DFT results

We ran DFT-r2SCAN on antiperovskite Sr$_{3}$GeO in No. 62 and found that its magnetization M is 0.00 μ_B/atom.